Simulation summary

1. AlGa2Rh4Y (space group R-3m): r2SCAN calculated bandgap energy 0.00 eV